1. Cl_O defect in a-In-Ga-Zn-O with a cation ratio of In:Ga:Zn = 2:1:2, at an O site originally bonded to Ga at 1.82 Å, In at 2.17 Å, In at 2.27 Å, In at 2.31 Å, Fermi level at the conduction band minimum, against ½Cl2 and ½O2: DFT (r2SCAN) (remark: a learned potential made the glass; not checked against measurements; one site in one model; in a larger cell the conduction band may take its electrons) formation energy (charge -1) 4.65 eV
2. atomic chlorine overlayer on the silicon-terminated (021) face of C49-TiSi2 (unit cell with a < c < b), 1.36 nm² cell: r²SCAN+rVV10//rev-vdW-DF2 (remark: not checked against measurements; the surface itself rearranges; may be far too high, as forms that rebuild the surface were set aside) mean formation energy per adsorbate (12.5 per nm², against Cl2(g)) -1.83 eV
3. defect of charge +2 consisting of holes self-trapped as a peroxide in an amorphous oxide of indium, gallium and zinc in the atomic ratio 2:1:3, charge +2, as a peroxide ion, with O bonded to Zn at 2.16 Å, In at 2.22 Å, and O bonded to Ga at 1.90 Å, Zn at 2.18 Å, Zn at 2.22 Å: DFT (r2SCAN) (remark: a learned potential made the glass; the holes would rather be in the valence band) O-O bond length 1.502 Å, highest harmonic wavenumber of the defect's atoms, with the host held 834 cm-1, mean Bader charge of that O -0.72 e
4. rock-salt MgO, Au replacing Mg (Au_Mg), in its lowest form at each charge: DD-r²SCAN (remark: not checked against measurements) relaxation volume (charge -1, Fermi level at the valence band top) 14.6 Å³, relaxation volume (charge -1, Fermi level at the conduction band bottom) 4.2 Å³, slope of the formation energy with tensile biaxial strain in the (001) plane (charge -1, Fermi level at the valence band top) -230 meV/%, slope of the formation energy with tensile strain under uniaxial stress along [110] (charge -1, Fermi level at the valence band top) -108 meV/%
5. bcc W(110)/Ta-terminated rocksalt TaN(111)/bcc W(110) heterostructure with a TaN thickness of 11 atomic planes, listed from the bottom up, matched at 6:5:6 surface cells, strained by up to 1.3%, each crystal's close-packed rows turned from the last one's by 19° then 19°: DFT-PBEsol (remark: the same calculation in r2SCAN missed its lab check; an idealized interface) work of adhesion (between the TaN and the upper W) 5.67 J/m²
6. α-quartz SiO2, interstitial Li atom (Li_i), charge 0, spin 1/2, about C1 symmetry, nucleus: O with 2 Si at 1.60 to 1.76 Å and 1 Li at 1.82 Å, 1.76 Å from the atom with the most spin: PBEsol on HSE06 geometries (remark: this charge is never the stable one; its structure isn't quite that of the measured centre) isotropic ¹⁷O hyperfine coupling a -171 MHz, axial ¹⁷O hyperfine coupling b (A∥ = a + 2b) -12.7 MHz, quadrupole coupling eQVzz/h of ¹⁷O -4.32 MHz, net spin on the atom (in its Voronoi cell) 0.117 electrons
7. gaseous Si(NH3), name: amminesilicon: binary-encounter-Bethe (BEB) theory on Hartree-Fock orbitals with an ωB97M-V threshold (remark: not checked against measurements) total electron-impact ionization cross section at 50 eV 8.66 Å², total electron-impact ionization cross section at 70 eV 8.30 Å², total electron-impact ionization cross section at 100 eV 7.48 Å², total electron-impact ionization cross section at 200 eV 5.39 Å², total electron-impact ionization cross section at 500 eV 2.96 Å², total electron-impact ionization cross section at 1000 eV 1.75 Å²
8. gas-phase reaction YI3 + H2O → YI2(OH) + HI: CCSD(T)//PBE0-D3(BJ) (remark: not checked against measurements; the saddle lies below the separated products; the reactants first form a complex; the barrier from the reactants' complex may be much higher) activation enthalpy at 298 K (one step, from separated reactants) -21.8 kJ/mol
9. vacuum-separated ZrO2 (001) slab containing 6 cation layers and constructed from the monoclinic structure (space group P21/c), with 2 H2O taken up on each face per 27 Å² cell: r²SCAN+rVV10 (remark: not checked against measurements) mean bond length of O bound to 2 cations (at the surface) 2.05 Å, mean Bader charge of O bound to 2 cations (at the surface) -1.28 e, mean bond length of O bound to 3 cations (at the surface) 2.11 Å, mean Bader charge of O bound to 3 cations (at the surface) -1.31 e, mean bond length of OH bound to 2 cations (at the surface) 2.20 Å, mean Bader charge of OH bound to 2 cations (at the surface) -0.71 e
10. isolated Pb atom on defective free-standing ML 1H-WS2 (one V_S, upper S sublayer): HSE06+rVV10 on r²SCAN+rVV10 geometries (remark: not checked against measurements; assumes that the spin changes freely) barrier to pass through the sheet from where it lands (from above) 8.66 eV, barrier to pass through the sheet from where it lands (from below) 6.60 eV
11. anatase TiO2 (space group I41/amd), Sn on Ti's site, in its lowest form at each charge: hybrid DFT (HSE06) (remark: the supercell may bias an open shell's anisotropy; not checked against measurements) change in formation energy at a hydrostatic volume change of -1.5% (charge +1, Fermi level at the valence band top) 163 meV, change in formation energy at -2% biaxial strain in the (001) plane (charge +1, Fermi level at the valence band top) 143 meV, change in formation energy at -1% strain under uniaxial stress along [100] in the most favourable orientation (charge +1, Fermi level at the valence band top) -5 meV
12. CH3NH2_ads → CH2NH2_ads + H_ads on silicon-terminated tetragonal MoSi2(112): rev-vdW-DF2 (remark: not checked against measurements) reaction energy (each species adsorbed separately) 0.04 eV